When gold at the platinum position (AuPt) in half-Heusler ScPtSb (F$\bar{4}$3m, #216) (substituted fraction x = 1/8) is calculated with HSE06 (remark: doubtful), the total magnetization of the cell is 0.219 μ_B and the maximum local spin moment is 0.010 μ_B.